{"formula": "rhombohedral RuIr2Zn9 intermetallic", "sg": "No. 166", "case": "(0001) slab", "xc": "the study of adsorption in HSE06 (starting from r²SCAN's structures)", "E_ads of CH3 (HSE06) [eV]": 0.80}